Calculated properties

DFT (PBEsol) run on α-cristobalite SiO2(101) with 4.9 single silanols per nm², band of the O-H stretch of hydrogen-bonded OH bonded to Si (one mode per cell) at the reacting site before the step O-Ru(C5H5)* + HCOOH → O-Ru(O2CH)* + CpH (earlier: RuCp2 binds at O-H and loses Cp as CpH), 1.6 nm² cell (remark: not checked against measurements; rough, from few k-points) finished: IIR per cell (in-plane, x + y) = 1500 km/mol